DFT results

- MoF₆ + CH₃OH → Mo(CH₃O)F₅ + HF (gas-phase protonolysis): r²SCAN-D4//ωB97X-D3(BJ) (remark: the same calculation in ωB97M-V missed its lab check on activation energies) enthalpy of activation at 298 K (singlet pathway, from separated reactants) 27.2 kJ mol⁻¹
- bare Cu(111) slab, reaction CF3C2H4SH → C3H4F3S* + H* (by S-H scission), 0.88 nm² supercell: rev-vdW-DF2//r²SCAN+rVV10 (remark: not checked against measurements) reaction energy from the separated reactants to the adsorbed products, with the surface annealed -1.31 eV
- Ru(0001) (clean surface), surface Ru atom (bonded to 9 Ru, and to Hf of the adsorbate; 0.1 Å below the adsorbate-free surface's top heavy atom) beside intact adsorbed Hf(OMe)4, surface concentration Γ = 0.99 nm⁻²: r²SCAN on r²SCAN+rVV10 geometries net Bader charge of the ruthenium atom in the ground state -0.40 e, Q_Bader of Ru (final state, incl. core-hole charge) -0.65 e
- gaseous Ta(allyl)Cl4, name: (allyl)tetrachlorotantalum: PBE0-D3(BJ)//ωB97X-D3(BJ) (remark: not checked against measurements) first vertical ionization energy 9.22 eV, adiabatic ionisation energy to the rearranged cation 8.24 eV, vertical first electron affinity 2.03 eV, adiabatic electron affinity EA_ad 2.44 eV, vertical detachment energy of the anion 2.79 eV